Compound & Symmetry & Case & Functional & Result \\
\hline
CoNiAl$_2$ & P4/mmm & - & EAM (force field) & atomic volume 13.2 Å³/atom \\
Mg2Nb2O7 & C2/m & - & SOGGA & conduction-band effective mass 1.86 m_e \\
Al$_5$NAs$_2$Sb$_2$ & R3m & - & HSE06 & formation enthalpy -0.27 eV/atom \\
Hf$_3$Si$_3$N$_8$ & R3 & (0001)-plane biaxial strain: +1.5% & PBEsol & atomic volume 11.8 Å³/atom \\